Formula  Space group  Method  Al rms displacement from equilibrium along a, ⟨u_a²⟩^(1/2), at 298 K [Å]  RMS atomic displacement (Al, b axis, 298 K) [Å]  Root-mean-square displacement of aluminum along the c axis at 298 K [Å]  Se rms displacement from equilibrium along a, ⟨u_a²⟩^(1/2), at 298 K [Å]  RMS atomic displacement (Se, b axis, 298 K) [Å]  Root-mean-square displacement of selenium along the c axis at 298 K [Å]
Cu2InAlSeS3  #1  r2SCAN  0.095  0.094  0.093  0.097  0.092  0.095